Computed values

Task: estimate the r2SCAN+U result for a Na₂BaMnV₂O₈(112̄0) slab (space group P3̄, no. 147).
Answer: surface formation energy 0.7 J/m^2

Task: estimate the r2SCAN meta-GGA result for scheelite-type BaMoO₄.
Answer: mass density 4.91 g/cm3, ΔE vs. competing phases -116 meV/atom and cohesive energy 5.93 eV/atom
Measurements on it find a density of 4.975 g/cm³ (298 K).